Computed values

- AlN, beryllium at the aluminum position (Be(Al)), charge 0, spin 1/2, about C3v symmetry, nucleus: Al with 4 N at 1.87 to 1.90 Å, 1.89 Å from the atom with the most spin, mean of 3 alike: HSE quadrupole coupling constant C_Q(²⁷Al) 4.95 MHz, η_Q 0.27, spin-up minus spin-down electron count in the atom's Voronoi cell -0.002 electrons, PAW-sphere s spin population of the atom -0.003 electrons, spin-up minus spin-down p occupation in the atom's PAW sphere -0.005 electrons, d contribution to the site's PAW-sphere spin magnetisation 0.004 electrons
- α-Al2O3 (space group R-3c), carbon-lanthanum pair (C(O)–La(Al)), charge -1, spin 1/2, about C1 symmetry, nucleus: Al with 5 O at 1.88 to 2.06 Å and 1 C at 1.89 Å, 1.89 Å from the atom with the most spin: r²SCAN on HSE06 geometries quadrupole coupling constant C_Q(²⁷Al) -15.4 MHz, spin-up minus spin-down electron count in the atom's Voronoi cell 0.008 electrons